Simulation summary

According to rev-vdW-DF2//r²SCAN+rVV10, a neutral B atom on In's site in clean (2×2)-reconstructed InN(0001) with indium adatoms (1.30 nm² cell) (remark: r2SCAN+rVV10 missed its lab check) has a segregation energy to a threefold site of the outermost atomic layer from the fifth (negative values favor segregation) of -1.51 eV.
At the r²SCAN+rVV10 level, the reaction O-Ta(NMe2)4* + H2O → O-Ta(NMe2)3(OH)* + HNMe2 (co-reactant's ligand exchange; following O-H* + Ta(NMe2)5 → O-Ta(NMe2)4* + HNMe2; the grafted Ta is bonded to two O of the surface) on hydroxylated monoclinic ZrO2(001), with 7.5 bridging OH per nm² (1.07 nm² cell) (remark: not checked against measurements) shows an adsorption energy prior to reaction (negative values indicate binding) of -0.76 eV, a final-state energy with the by-product desorbed, referenced to the isolated reactants of -0.65 eV and a reaction energy ΔE at the best site sampled, with reactants and products at infinite separation of -1.41 eV.
According to HSE06, the (Hf_Al + Zr_Al) complex in AlN (charge -1, spin 1/2, about Cs symmetry, nucleus: Al with 4 N at 1.85 to 1.90 Å, 4.12 Å from the atom with the most spin, mean of 2 alike) has a ²⁷Al quadrupolar coupling constant of -1.91 MHz, a quadrupolar asymmetry parameter η_Q of 0.21, a Voronoi spin population of the atom of 0.031 electrons, a p-orbital spin population in the atom's PAW sphere of 0.002 electrons and an atomic d spin population ρ_d (PAW sphere) of 0.004 electrons.
According to transition-state theory on r²SCAN+rVV10, an isolated Ag adatom at the A-type step (square microfacet) of Re(0001) (remark: this method missed its lab check on barriers) has a hop frequency per pathway on the terrace at 25 °C of 1.9e+10 s⁻¹ and a hop frequency per pathway on the terrace at 100 °C of 4.5e+10 s⁻¹.
According to DD-PBE0 on HSE06 geometries, the (Zr_Hf + O_i) complex in HfO2 in Pca2_1 (charge -1, spin 1/2, about C1 symmetry, nucleus: Zr with 8 O at 2.05 to 2.32 Å, part of the defect, 4.3 Å from the atom with the most spin) (remark: this charge is never the stable one; the isotropic part is numerically unsure by about 3 MHz; the electron may be partly the host's own; the isotropic part lacks core polarization) has an isotropic component of the ⁹¹Zr hyperfine tensor of -8.73 MHz.
At the rev-vdW-DF2 with HSE06 band edges level, Ge_Pb in clausthalite (PbSe) (with the pure elements as reservoirs) (remark: not checked against measurements) shows a ΔH_f (E_F = E_VBM + E_g/2) of 0.81 eV and a lowest-formation-energy charge state at midgap of 0.00 e.
At the RPBE on r²SCAN geometries level, In migration by the vacancy mechanism in TaSi2 in P6222 (on Si's site, paired with a vacancy of Si) (remark: the same calculation in r2SCAN missed its lab check) shows an activation energy of diffusion at a fixed vacancy concentration of 0.67 eV.
According to PBE0-D3(BJ) on r²SCAN+rVV10 geometries, the reaction P=O + H2 → P(H)-OH of one molecule with one P=O bond in phosphosilicate glass (PSG) with P:Si = 1:8 (Si32P4O74 model) (at one 1.45 Å bond picked as typical, with the attacked P bonded to O at 1.45, O at 1.55, O at 1.58 and O at 1.58 Å, and the double bond's O to 1 P) (remark: barely checked against measurements; the glass is a bond-switching model; probably about 0.2 eV too low, to judge by coupled cluster on molecules) has a barrier height ΔE‡ relative to the infinitely separated molecule and glass of 2.17 eV and an activation energy E_a from the lowest-energy pre-reaction state at the bond of 2.31 eV.
At the r²SCAN on HSE06 geometries level, Pt_Ti in antiferrodistortive SrTiO3 (charge -1, spin 1/2, about C1 symmetry, nucleus: O with 1 Ti at 1.92 Å, 1 Pt at 2.00 Å and 4 Sr at 2.63 to 2.90 Å, 2.0 Å from the atom with the most spin) (remark: some of the distortion may be the host's own; in a test radical the isotropic part was over 25% off the all-electron value) shows an isotropic hyperfine interaction with the oxygen-17 nucleus of -13.3 MHz and an anisotropic ¹⁷O hyperfine coupling constant b (A∥ = a + 2b) of -2.16 MHz.
According to PBEsol, the band of the bend of OH bonded to two Zn (the higher in wavenumber of 2 such; one mode per cell) at the reacting site after the step O-H* + O-AlMe2* → (O)2AlMe* + CH4 (earlier: AlMe3 monomer binds at O-H and loses Me as CH4) on amorphous InGaZnO4 with 6.9 OH/nm² (1.2 nm² cell) (remark: such values missed their lab check in r2SCAN+rVV10; one small patch, and a learned potential made the glass; another conformer than in r2SCAN+rVV10; the product may have lower forms) has a harmonic vibrational wavenumber ν̃ of 758 cm-1.
According to r²SCAN, Ar at the coincidence interface of Mo(001) with TiN(001) (one solute atom per 0.79 nm², matched at 8:9 surface cells, rotated by 45°, TiN strained by -0.7% and -0.7%) (remark: not checked against measurements; an idealized interface, with no sites tried inside the TiN) has a minimum segregation energy over all sites, relative to a substitutional site in bulk Mo (negative if bound) of -4.03 eV.
According to PBEsol on r²SCAN geometries, the recoil ejection of I from the surface of H-passivated Si(111) (one H per top-layer Si) after substitution of I for H at 5.2 nm⁻² (kick along the outward normal to the I atom, which has 1 I-Si bond to the surface and is outermost, 1.15 nm² cell at 0 K) (remark: the same calculation in r2SCAN missed its lab check on differences between elements' cohesive energies) has a ΔE for removal of neutral I to infinity (all atoms frozen) of 3.07 eV.
At the r²SCAN+rVV10 level, polar orthorhombic (Pca21) Hf0.5Zr0.5O2 with Mg on 6.25% of the cation sites and compensating vacancies on 3.12% of the O sites ((111) film at -2% biaxial strain, one quasi-random Hf15Zr15Mg2O62 cell, uniform polarization reversal through the tetragonal structure) (remark: this method missed its lab check; the tetragonal structure is distorted; real films switch at far lower fields) shows a forward intrinsic coercive field (maximum-slope estimate from the switching path) of 8.6 MV/cm and an ideal coercive field from the steepest point of the switching energy profile, backward of 6.5 MV/cm.
According to HISS + one-dimensional multiphonon theory with HSE06 coupling, the (N_O + V_Zn) complex in ZnO (net spin 1 μB at charge 0 and 2 μB at charge -1, in a metastable form at charge 0) (remark: one charge is never the lowest (negative U); may be a broken-symmetry spin state; from an extrapolated curve; such values missed their lab check badly, and real capture can be far faster) has a direct MPE electron capture cross section at 300 K (initial charge 0) of 1.1e-19 cm².
At the optB88-vdW on rev-vdW-DF2 geometries level, an ordered monolayer of the carboxylic acid C13H26O2 (R-COOH → RCOO* + ½ H2, R = dodecyl) on bare RuAl(110) (3.99 molecules per nm², 1 per cell) (remark: not checked against measurements; r2SCAN+rVV10's magnetism here may be an artefact; noisy by about 0.05 eV) shows a surface work function prior to functionalisation of 4.91 eV.
According to HSE06, the (Al_C + Be_C) complex in cubic diamond (C) (in its lowest form at each charge) has a lowest principal value of the force dipole tensor at defect charge q = +1, Fermi level at the top of the valence band (positive when it dilates the crystal) of 11.6 eV, a median eigenvalue of P_ij for q = +1 and E_F = E_v (positive = lattice expansion) of 35.0 eV and a maximum eigenvalue of the elastic dipole tensor P_ij for q = +1 and E_F = E_VBM (positive = expansive) of 35.0 eV.
At the r²SCAN+rVV10 on rescaled r²SCAN geometries level, Cl bound to the Al vacancy in Ta2AlC in P6_3/mmc (Cl next to 3 Ta, including the vacancy's formation, Cl taken from Cl2 gas, removed Al referred to the pure element) (remark: not checked against measurements) shows a solution energy without ZPE correction of 2.54 eV and a solution energy E_sol with r²SCAN ZPE of 2.58 eV.
According to HSE06, interstitial O near the SiO2/Si(001) interface under 1.5% biaxial tensile strain (5.1 Å into the amorphous SiO2 from interface 2, bonded to 1 O + 1 Si at charge 0, bonded to 2 Si at charge -2) (remark: one site in one model; the defect moves or rebonds away from this site; not converged with the cell's size; its depth differs with its charge; this method missed its lab check) has a Hubbard U of the defect level, U_eff, with q = -1 as the middle charge state of 0.66 eV.
According to PBEsol, RhAl (CsCl prototype), Σ3 (111)[1-10] symmetric tilt grain boundary, Ge on Al site (one solute atom per 0.61 nm²) (remark: not checked against measurements; the fracture surfaces are metastable) has a ΔW_sep per solute atom (Rice-Wang), solute at the most stable site of either fracture surface, negative for embrittlement of -0.98 eV.
According to PBEsol, W_3 cluster on uncovered β-Si3N4(0001) (lowest form found, unreacted with the surface) (remark: the same calculation in r2SCAN+rVV10 missed its lab check; the intact adatom is only metastable; the surface is metastable, as it has a lower form) has a cluster binding energy per atom vs. separated adatoms on the surface (positive = bound) of 0.19 eV.
At the HSE06 ΔSCF level, a Ga atom (bonded to 3 N at 1.86 Å; 2.4 Å from the defect's centre; 3.2 Å into the GaN from the interface at the Ga face (0001) of GaN) at an N vacancy (charge +3; 3.9 Å into the GaN from the interface at the Ga face (0001) of GaN) in a stack of SiO2/GaN structure with polar interfaces (remark: atoms' shifts narrowly missed their lab check; one small model of the interface; an unsure alignment) shows a Ga 2p BE shift (reference: mean line position inside defect-free GaN) of 1.97 eV.
According to r²SCAN with half a core hole, an O atom (neighbours Ga at 1.85 Å (which has 5 O), In at 2.05 Å (5 O), In at 2.12 Å (5 O); 2.39 Å from the defect) at an O vacancy (charge +2; the missing O was bonded to 3 In and 1 Ga; nearest metals In at 2.2 Å, Ga at 2.2 Å, In at 2.3 Å, In at 2.5 Å and In at 3.3 Å) in amorphous oxide of In and Ga in the atomic ratio 3:1 (1 eV broadening, energy scale calibrated to ZnO's measured peak) (remark: not checked against measurements; a learned potential made the glass; the structure isn't a minimum in HSE06) has an O K-edge absorption cross section at the 1st of 4 peaks of 0.93 Mb, a cross section at the 2nd of 4 maxima in the O K-edge NEXAFS of 0.80 Mb, an O K-edge XANES intensity at the top of peak 3 of 4 (as a cross section) of 0.73 Mb and an O K-edge NEXAFS peak height (absolute cross section, 4th of 4 peaks) of 0.70 Mb.
At the LDA level, wurtzite GaN with Ca on 16.7% of the cation sites and Zr on 16.7% of the cation sites ((0001) film at -2% biaxial strain, one quasi-random Ga32Ca8Zr8N48 cell) (remark: the same calculation in r2SCAN+rVV10 missed its lab check) shows an electronic dielectric constant in the basal plane of 6.39 and an extraordinary component of the high-frequency dielectric tensor, E ∥ c of 6.57.
According to r²SCAN, substitutional beryllium on an titanium site in a-Ti38B25N37 (mean over sites) (remark: not checked against measurements; a learned potential made the glass; some hops differ from the host atom's; only 2 sites gave a value; sites were chosen for an easy hop of the host's atom) has a binding energy to a neighboring Ti vacancy (positive = attractive) of 0.11 eV and a Q − Q_self for the vacancy hop, with Ti as the self-diffusing atom (barrier difference less binding) of -0.78 eV.
At the DD-PBE0 on HSE06 geometries level, the (Ga_Al + Cu_i) complex in alpha-Al2O3 in R-3c (charge +2, spin 1/2, about C1 symmetry, nucleus: O with 4 Al at 1.89 to 2.07 Å and 1 Cu at 2.04 Å, 2.04 Å from the atom with the most spin) shows an isotropic hyperfine interaction with the oxygen-17 nucleus of -4.28 MHz, an anisotropic ¹⁷O hyperfine coupling constant b (A∥ = a + 2b) of -3.54 MHz, a ¹⁷O quadrupolar coupling constant C_Q of 2.22 MHz and a Voronoi spin population of the atom of 0.011 electrons.
According to r²SCAN+rVV10 on rev-vdW-DF2 geometries, an ordered monolayer of the thiol C10H5F17S (R-SH → RS* + ½ H2, R = 1H,1H,2H,2H-perfluorodecyl) on clean Ta-terminated θ-TaN(0001) (2.69 molecules per nm², 1 per cell) (remark: not checked against measurements; the uncoated surface has a lower, rebuilt form) has a reaction energy per molecule relative to the uncoated surface and gas-phase molecules (negative = favorable) of -4.09 eV.
At the r²SCAN level, a Zn atom (bonded to 4 O; 3.74 Å from the defect) at an O vacancy holding one H (charge -1; as H on metal; the missing O was bonded to 2 Ga and 1 Zn; nearest metals Ga at 1.5 Å, Ga at 1.7 Å, Zn at 2.3 Å, Ga at 3.2 Å and Ga at 3.3 Å) in non-crystalline In–Ga–Zn oxide with [In]:[Ga]:[Zn] = 1:3:2 (remark: such values missed their lab check; a learned potential made the glass; metals trap two of the electrons, and in HSE06 such forms are almost never as stable as charge +1) shows a zinc-67 quadrupolar coupling C_Q of -32.4 MHz and a η_Q of 0.45.
According to PBEsol ΔSCF on r²SCAN+rVV10 geometries, a W atom (in Cl3W; bonded to 3 Cl, and to 2 Si and 2 Ti of the surface) of reacted WCl6 (split into Cl3W (on Si and Ti) and 3 × Cl (on Ti)) on bare C54-phase TiSi2(001) (coverage 0.64 per nm²) (remark: its lab check passed, but had no case like this; the thin slab distorts; the surface is metastable, as it has a lower form; its calibration, in a metal, may not carry over; other products may be lower; less sure for a transition metal in a compound) has a W 4f7/2 binding energy (referenced to the Fermi level, calibrated to one measured line) of 31.38 eV.
At the DD-PBE0 level, interstitial oxygen in amorphous gallium zinc oxide (Ga:Zn = 1:2) (at a site where it rests at charge 0 as a peroxide ion, with O bonded to Ga at 1.86 Å, Zn at 2.09 Å, and O bonded to Zn at 1.91 Å, Zn at 2.12 Å, Fermi level at the conduction band minimum, against ½O2) (remark: a learned potential made the glass; not checked against measurements, and a related check on crystals missed; a single hole may be bound too weakly; one site in one model; includes a lasting rearrangement of the glass; a lower form of another sort isn't counted) shows an E_f (q = -1) of -0.29 eV.
According to LDA on r²SCAN+rVV10 geometries, a free-standing (001) slab of monoclinic (P21/c) Hf0.5Zr0.5O2 with 6 cation layers (Hf and Zr in alternate planes, 2×1 cell, bare, doped with 1 Si for Hf per 53 Å² cell, dopants in the second cation layer at the face with the lower vacuum level before doping) (remark: the same calculation in r2SCAN+rVV10 missed its lab check) has an energy of segregation from the middle of the slab (negative if exothermic) of 0.043 eV per Si.
According to r²SCAN+rVV10, Mo(CO)6 on GaN(0001) with 75% of top Ga sites capped by OH and 25% by H2O (coverage 0.95 per nm², intact) (remark: the slab has an unscreened polarization field; the surface is metastable, as it has a lower form) has a deformation energy of the surface of 0.01 eV, a ΔE_def of the adsorbate of 0.01 eV, an interaction energy between the deformed adsorbate and the deformed surface of -0.45 eV and a nonlocal dispersion contribution to the adsorption energy of -0.33 eV.
According to r²SCAN, the 15 O atoms (those within 4 Å of the defect) at an O vacancy holding one H (charge -1; as H on metal; the missing O was bonded to 2 Ga and 1 Zn; nearest metals Ga at 1.6 Å, Ga at 1.6 Å, Zn at 2.3 Å, Ga at 2.9 Å and Ga at 3.1 Å) in amorphous Ga-Zn oxide (Ga:Zn = 5:1) (remark: not checked against measurements; a learned potential made the glass; metals trap two of the electrons; without the cell's charged background, about 0.2 eV higher per unit of positive charge) has an average initial-state O 1s core-level binding energy shift relative to the same atoms in the defect-free structure of -0.19 eV.